A Pb substitutional on Al (Pb_Al) in AlAuTi [I4mm, #107] (substituted fraction x = 1/9) was studied in GGA-PBEsol, where its electronic density of states near the Fermi level (within about 0.4 eV) equals 0.613 states/eV per atom.

A neutral In vacancy in SrInBi2 [P4/mmm] (32-atom cell, from the pure elements) was studied in PET-OMat-S (machine-learned potential), where its defect formation enthalpy ΔHf equals 0.31 eV.